Simulation summary

amorphous In-Ga oxide (In:Ga = 2:1), O atom (bonded to 4 In; 4.00 Å from the defect) at interstitial H (charge +1; as a hydroxyl; nearest metals In at 2.4 Å, In at 2.4 Å, In at 3.0 Å, Ga at 3.1 Å and Ga at 3.1 Å) / HSE06 on r²SCAN geometries (remark: such values missed their lab check; a learned potential made the glass) / nuclear quadrupole coupling constant C_Q of ¹⁷O: 3.53 MHz
AlN(0001) surface precovered with 3/4 ML OH and 1/4 ML H2O atop Al, with 2.0 HF per nm² then adsorbed, 1.00 nm² supercell / r²SCAN+rVV10 (remark: a rebuilt layer, which a real surface needn't reach; the polar slab has an unscreened field; the starting surface has a lower form) / mean QTAIM (Bader) atomic charge in the starting surface, surface N subsequently bonded to 1 added H: -2.49 e / post-modification mean Bader charge of surface N bound to 1 added H: -2.00 e / mean interatomic distance, prior to modification, along the N–Al back bonds that stay intact, for surface N binding 1 added H: 1.889 Å / average length of the unbroken N–Al back bonds after surface modification, for surface N atoms with 1 added H attached: 1.900 Å
germanium (Ge), Bi–C defect pair (Bi_{Ge}–C_{Ge}), most favourable atomic arrangement for each defect charge / HSE06 hybrid DFT / lowest eigenvalue of the elastic dipole tensor in charge state 0 (positive for lattice expansion): -6.9 eV / middle principal value of the elastic dipole tensor Pij at q = 0 (positive = expands the crystal): -6.9 eV / P1 in the 0 charge state (elastic dipole principal values ordered P1 ≥ P2 ≥ P3, positive for dilatation of the crystal): 3.6 eV
product-side complex of the gas-phase protolysis Ti(CH3CH(CH3)O)4 + HCOOH = Ti(CH3CH(CH3)O)3(HCOO) + CH3CH(CH3)OH, total electron spin 0 / ωB97M-V//ωB97X-D3(BJ) (remark: not checked against measurements) / relative enthalpy ΔH at 298 K (isolated reactants taken as zero): -72.2 kJ mol⁻¹
amorphous HfO2 on single-layer WSe2, O atom (bonded to 1 H at 0.99 Å and 3 Hf at 2.23 to 2.52 Å; bonded to the added H; 6.7 Å into the amorphous HfO2 from the interface) at interstitial H (charge +1; 6.7 Å into the amorphous HfO2 from the interface) in a stack / HSE06 ΔSCF on HSE06+D3(BJ) geometries (remark: atoms' shifts narrowly missed their lab check; one small model of the interface; includes a wider rearrangement of the stack) / ΔBE (O 1s, same atom, with defect minus without): 1.56 eV
β-Si3N4(0001) functionalized with NH2 at 6.0/nm² and NH at 6.0/nm², band of the N-H stretch of hydrogen-bonded NH2 bonded to Hf and Si (the lower in wavenumber of 2 such; one mode per cell) at the reacting site before the step N-HfCl2(NH2)* + NH3 → N-HfCl(NH2)2* + HCl (earlier: HfCl4 binds at N-H and loses Cl as HCl, then NH3 replaces the grafted group's Cl with NH2, releasing HCl), 1.5 nm² surface cell / r²SCAN+rVV10 (remark: such values missed their lab check in r2SCAN+rVV10; rough for a hydrogen-bonded group) / band position with Morse anharmonic correction: 3005 1/cm
CCCHO + O → CCCO + OH reaction with all species adsorbed on Rh(100) / harmonic transition-state theory on r²SCAN+rVV10//rev-vdW-DF2 (remark: the same calculation in rev-vdW-DF2 missed its lab check on barriers) / base-10 logarithm of the per-site forward rate constant in s⁻¹ at 200 °C and unit coverages: -2.9 / base-10 logarithm of the per-site forward rate constant in s⁻¹ at 300 °C and unit coverages: 0.0 / base-10 logarithm of the per-site forward rate constant in s⁻¹ at 400 °C and unit coverages: 2.1 / log10 of the backward rate constant in site⁻¹ s⁻¹ at 300 °C and unit coverages: 0.8
BN (F-43m), vacancy of B next to interstitial H, charge 0, spin 1, about C3v symmetry, nucleus: N with 3 B at 1.51 to 1.53 Å, with the most spin, mean of 3 alike / HSE06 hybrid DFT / local p-channel spin population (PAW-sphere projection): 0.379 electrons
HfC (Fm-3m), interstitial Mo / r2SCAN meta-GGA / QTAIM atomic charge q(Mo): 0.94 e / local magnetic moment on Mo: 0 μ_B / relaxation volume ΔV_rel: 27.8 Å³ / closest Mo-C contact: 1.98 Å / closest Mo-Hf contact: 2.47 Å
adsorbate-free Ge(001)-(2×1), reaction SiH2Cl2(g) → SiHCl2* + H* (dissociative adsorption; SiHCl2 goes to the B atom and H to the Ge atom) at the two atoms of one dimer (bare Ge and bare B), 2.56 nm² supercell / r²SCAN+rVV10 (remark: not checked against measurements; one fragment hasn't reached its own site; other bonds change too) / energy of reaction, from isolated reactants to product: -1.45 eV
normal As–As bond in the vicinity of the GaAs(001)/Al2O3 interface (GaAs with As termination), 1.0 Å into the GaAs from interface 1, the upper As-terminated (001) face of GaAs against Al2O3, total charge 0, reaction: As-As + NH3 → As-NH2 + H-As / r²SCAN + harmonic transition-state theory (remark: one path at one site in one model; only H's modes are counted, with one too many at the saddle; no tunnelling; not checked against measurements) / forward kinetic isotope effect, kH/kD, at 125 °C: 2.5 / forward kinetic isotope effect, kH/kD, at 400 °C: 1.6
gaseous ScMe2, name: dimethylscandium / binary-encounter-Bethe (BEB) theory on G0W0 levels//ωB97X-D3(BJ) (remark: not checked against measurements) / maximum total EI cross section: 12.2 Å² / electron impact energy at maximum σ_ion: 64 eV
copper (111) after deposition of 9.1 Cl per nm² onto the bare surface, one impact of a neutral 25 eV Ar atom, perpendicular incidence, aimed 0.1 Å off the highest Cu atom, path 1.83 Å from Cl (1.6 Å above the top) and 1.97 Å from Cl (1.6 Å above the top), substrate at 0 K, at maximum force on the projectile / r²SCAN+rVV10 on r²SCAN geometries (remark: not checked against measurements; one trajectory, not a mean) / potential energy change ΔE_pot from the resting slab and far-off projectile: 11.64 eV
monoclinic ZrO2 (P21/c), La on Zr's site next to Si on Zr's site, charge 0, spin 1/2, about C1 symmetry, nucleus: La with 8 O at 2.22 to 2.94 Å, part of the defect, 4.59 Å from the atom with the most spin / r²SCAN on HSE06 geometries (remark: a lower, rearranged state exists; the isotropic part lacks core polarization) / isotropic part of the ¹³⁹La hyperfine tensor: 26.8 MHz / b(¹³⁹La) (A∥ = a_iso + 2b): 10.6 MHz
O interstitial in amorphous In-Ga-Zn-O (In:Ga:Zn = 10:1:1) / HSE06 hybrid DFT (remark: a learned potential made the glass; not checked against measurements, and a related check on crystals missed) / standard deviation of the (0/-2) charge transition level over sites: 0.19 eV
amorphous ternary oxide containing indium and gallium in a mole ratio of 1 to 2, O atom (bonded to 1 In and 3 Ga; 3.48 Å from the defect) at interstitial H (charge +1; as a hydroxyl; nearest metals Ga at 2.3 Å, Ga at 2.5 Å, Ga at 2.6 Å, In at 2.8 Å and In at 2.9 Å) / HSE06 on r²SCAN geometries (remark: such values missed their lab check; a learned potential made the glass) / nuclear quadrupole coupling constant C_Q of ¹⁷O: -2.18 MHz
pristine (110) facet of Ta, ordered monolayer of the thiol C6HF5S (R-SH → RS* + ½ H2, R = pentafluorophenyl) / rev-vdW-DF2 (remark: not checked against measurements; a small difference, which magnifies errors; at one density or more, a packing with broken molecules is lower, so the layer may not last; at one density or more, a ring has leant over, and binds through its carbons) / ΔE per added molecule (3.26 → 3.72 molecules/nm², ΔE < 0 favorable): 0.0 eV
van der Waals bilayer of MoSSe in AbA BcB registry with the Se sides of its two Se-Mo-S layers facing each other, P = 4 GPa along the layer normal, ABC notation starting at the bottom, uppercase for anion sites / r²SCAN+rVV10 (remark: not checked against measurements) / interlayer electron transfer (bottom to top): 2.59 ×10¹² cm⁻²
(Er, Ta) co-doped rutile TiO2 with 1 Er and 1 Ta on Ti sites in 16 formula units, lowest-energy configuration in the search, zero-stress geometry, symmetry Cm / DD-PBE0 on r²SCAN+rVV10 geometries (remark: not checked against measurements; the rutile cell can't hold a distortion that may lower it; 4f levels left out) / calculated energy band gap: 3.07 eV
Mo(110), with half a layer of O in threefold hollows (2×1), surface O atom (bonded to 3 Mo, and to Si of the adsorbate; 0.2 Å above the adsorbate-free surface's top heavy atom) beside the adsorbed product of the step SiH3(NiPr2) → SiH3* + NiPr2*, coverage 0.89 per nm² / PBEsol ΔSCF on r²SCAN+rVV10 geometries (remark: its lab check passed, but had no case like this; the product may have lower forms) / EB(O 1s) (EF = 0, calibrated to one experimental line): 531.88 eV
diniobium nitride (Nb2N) (P-31m, no. 162), migration of the Cl interstitial, Cl displacing N from its lattice site at rest, top saddle point for migration within (001), 6 Nb + 4 N neighbours of Cl / r2SCAN meta-GGA / energy ħω of the lower of the two Cl modes transverse to the diffusion path (frozen lattice): 37 meV / energy ħω of the higher of the two Cl modes transverse to the diffusion path (frozen lattice): 61 meV
amorphous ternary oxide containing indium and gallium in a mole ratio of 1 to 5, Ga atom (bonded to 4 O; 3.63 Å from the defect) at an O vacancy (charge 0; the missing O was bonded to 3 Ga; nearest metals Ga at 1.4 Å, Ga at 1.7 Å, Ga at 2.1 Å, Ga at 3.1 Å and Ga at 3.6 Å) / r2SCAN meta-GGA (remark: not checked against measurements; a learned potential made the glass; with the core hole its sign may differ) / initial-state contribution to the Ga 1s binding energy shift from the average over Ga atoms in the defect-free film: 0.15 eV / Ga 1s binding energy shift without final-state effects, relative to the same atom in the absence of the defect: 0.00 eV
Cr atom at the [1-100]-axis symmetric tilt grain boundary on the (11-21) plane of hcp Ru, Ru substitutional site, 3.2 Å off the boundary plane, 1 solute/0.84 nm² / r2SCAN meta-GGA (remark: this method missed its lab check) / dopant or impurity segregation energy, bulk Ru substitutional site as zero (negative if trapped): -0.06 eV
hexagonal La2O3 (P-3m1), Zn on La's site, charge 0, spin 1/2, about Cs symmetry, nucleus: La with 7 O at 2.32 to 2.84 Å, 5.28 Å from the atom with the most spin, mean of 2 alike / PBEsol on HSE06 geometries (remark: a lower, rearranged state exists) / integrated spin magnetization in the atom's Voronoi volume: 0.001 electrons